BiSb3S2Se4 [Pm]; r2SCAN+D3(BJ)+SOC; formation energy referenced to the R3m phases of Sb2SSe2 and Bi2SSe2 -2.965 meV atom⁻¹